Computed values

formula, space group, case, method, remark, γ_surf [J/m^2], experiment
Ir1 Te2, "C2/m, no. 12", "(110) slab, 9.3 Å thick layer", r²SCAN, doubtful: it includes the strain energy of another functional's geometry, 1.03, -
ordered GeS0.2Te0.8, "Cm, no. 8", "(010) slab, 6.1 Å thick layer", r²SCAN, doubtful: it includes the strain energy of another functional's geometry, 0.34, -
As2 Ga3 Sb1, "Imm2, no. 44", "(100) slab, 4.1 Å thick layer", optB88-vdW, doubtful: it includes the strain energy of another functional's geometry, 0.53, -
zinc-blende AlP, F-43m, "(110) surface, 7.7 Å film", PBEsol, -, 0.99, -
C1 Ge1 Si6, "P3m1, no. 156", "(11-20) slab, 9.2 Å thick layer", PET-MAD-S 1.6 (machine-learned potential), -, 0.89, -
Mg2 S3 Sn1, "P-3m1, no. 164", "(10-10) slab, 6.6 Å thick layer", r²SCAN, -, 0.48, -
NiAl, R-3m, "(11-20) surface, 6.8 Å film", PBE, doubtful: it includes the strain energy of another functional's geometry, 1.72, -
Al5 As6 Ga1, "P31m, no. 157", "(10-10) slab, 6.1 Å thick layer", r2SCAN+D3(BJ)-ATM, doubtful: it includes the strain energy of another functional's geometry, 0.94, -
β-Ga2O3, C2/m, "(100) surface, 11.9 Å film", PBE, doubtful: it includes the strain energy of another functional's geometry, 0.53, -
Ga3PAs2, P3m1, "(11-20) surface, 9.9 Å film", PBE, doubtful: it includes the strain energy of another functional's geometry, 0.63, -
Pd1 Ti1 Zn2, "P4/mmm, no. 123", "(110) slab, 6.4 Å thick layer", PBE, doubtful: it includes the strain energy of another functional's geometry, 1.31, -
Ge1 Hf1 O7 Sc2, "Cm, no. 8", "(010) slab, 4.4 Å thick layer", BLYP, doubtful: it includes the strain energy of another functional's geometry, 1.13, -
Ag3 Cs1 S2, "C2/m, no. 12", "(100) slab, 14.6 Å thick layer", LDA, doubtful: it includes the strain energy of another functional's geometry, 0.68, -
C3 Hf4 N1, "R-3m, no. 166", "(11-20) slab, 8.1 Å thick layer", PET-OMat-S (machine-learned potential), -, 3.25, -
t-HfO2, -, "(100) slab, 10.8 Å thick layer", WC, doubtful: it includes the strain energy of another functional's geometry, 1.30, -
hcp Cu, -, "(0001) slab, 6.2 Å thick layer", EAM (force field), -, 1.17, "Cu (fcc, Fm-3m): mean surface energy 1.75 J/m²"
Ta1 Ti1 W2, "Cmm2, no. 35", "(010) slab, 9.0 Å thick layer", EAM (force field), -, 2.08, -
alpha-PbO2-type TiO2, -, "(100) slab, 9.0 Å thick layer", PBE, -, 1.13, "TiO2 (rutile, P42/mnm): mean surface energy 2.2 J/m² (anhydrous surface)"
Mo3CrN4, P-6m2, "(11-20) surface, 4.2 Å film", r²SCAN, doubtful: it includes the strain energy of another functional's geometry, 2.46, -
B2 Co1 Fe1, "Amm2, no. 38", "(010) slab, 5.7 Å thick layer", PBE, -, 3.16, -
Al1 As3 Ga2 In3 P3, "P31m, no. 157", "(10-10) slab, 18.5 Å thick layer", PBEsol, doubtful: it includes the strain energy of another functional's geometry, 0.45, -
double perovskite Sr2MgWO6, "I4/m, no. 87", "(100) slab, 11.1 Å thick layer", r²SCAN, -, 1.51, -
Ag3 Al1, "Pmmn, no. 59", "(100) slab, 6.9 Å thick layer", EAM (force field), -, 0.94, -
ordered Hf0.5Zr0.5O2, "Pc, no. 7", "(010) slab, 10.6 Å thick layer", RPBE, doubtful: it includes the strain energy of another functional's geometry, 0.73, -
C3 Ta2 V1, "I4/mmm, no. 139", "(110) slab, 4.4 Å thick layer", PBE, doubtful: it includes the strain energy of another functional's geometry, 1.59, -
Co2Si-type Ni2Ge, -, "(010) slab, 7.7 Å thick layer", r²SCAN, doubtful: it includes the strain energy of another functional's geometry, 1.78, -
In1 O3 Sc1, "C2/m, no. 12", "(100) slab, 11.5 Å thick layer", LAK, doubtful: it includes the strain energy of another functional's geometry, 0.98, -
ordered In0.5Ga0.5N, "Pmn21, no. 31", "(100) slab, 5.1 Å thick layer", PET-OMat-S (machine-learned potential), -, 1.35, -
Ba1 C1 Cl1 Hf1, "R3m, no. 160", "(11-20) slab, 5.4 Å thick layer", PET-OMat-S (machine-learned potential), -, 0.50, -
α-KHF2, -, "(100) slab, 8.2 Å thick layer", LDA, -, 0.36, -
ordered Mg0.5Zn0.5Se, "P3m1, no. 156", "(11-20) slab, 6.2 Å thick layer", PET-OMAD-S (machine-learned potential), -, 0.40, -
N4 Nb1 Ti3, "R-3m, no. 166", "(11-20) slab, 7.4 Å thick layer", LDA, -, 3.14, -